{"compound": "BeCuSn2As4", "space_group": "I-4", "method": "PBEsol", "density of states within about 0.2 eV of the Fermi energy [states/eV per atom]": 0.365}
{"compound": "Mo₄AlGeC₂", "space_group": "P6̄m2, no. 187", "method": "PBEsol", "density of states within about 0.2 eV of the Fermi energy [states/eV per atom]": 0.560, "polycrystalline shear modulus in the Voigt-Reuss-Hill approximation [GPa]": 107.3, "Young's modulus (Voigt–Reuss–Hill average) [GPa]": 275.6, "C11 [GPa]": 328.2, "C12 [GPa]": 111.7, "C13 [GPa]": 173.1}